| Crystal | Method | Remark | Adsorption energy from the free atom (negative if bound) [eV] |
|---|---|---|---|
| a single Hf adatom on Cu(100) | r2SCAN+rVV10 | this method missed its lab check on metal adatoms | -4.760 |